| compound | symmetry | system | method | remark | result | experiment |
|---|---|---|---|---|---|---|
| Bi₅La₃Mg | P6₃/mcm, no. 193 | Pb atom occupying a Bi lattice site (8-fold site), 1-in-20 replacement | r2SCAN | - | electronic density of states near the Fermi level (within about 0.4 eV) 0.548 states/eV per atom | - |
| Al₉Cu₄Ni₂ | P3̄m1, no. 164 | neutral Ni self-interstitial, 45-atom supercell, elemental reference states | MS2 | doubtful: it includes the strain energy of another functional's geometry | formation energy -1.06 eV | - |
| Rh₄ZrSc₅ (1 1 0) surface | P4/mmm, no. 123 | 9.0 Å slab | r2SCAN+SOC | - | vacuum work function 3.86 eV | - |
| Pt₈Sc₂As | P4/mmm, no. 123 | neutral missing Pt atom (site 3 of 3), calculated in a cell of 33 atoms | rev-vdW-DF2 | - | electronic density of states near the Fermi level (within about 0.4 eV) 0.432 states/eV per atom | - |
| TeSe₂ | C2/m, no. 12 | 2D slab, number of layers: 2 | LDA | - | theoretical bandgap energy 0.86 eV | - |
| SnNi₂Y₂ (1 0 0) surface | P4/mbm, no. 127 | 7.3 Å slab | r2SCAN | - | vacuum work function 3.10 eV | - |
| Ti (112̄0) surface | R3̄m, no. 166 | 7.2 Å slab | HSE06 | - | theoretical bandgap energy 0.00 eV | bulk Ti (P63/mmc): band gap 0 eV (a metal, no gap) |
| PbS₂ | - | (010) surface slab, thickness: approx. 10 Å | N12-SX | - | ionization potential 4.41 eV | - |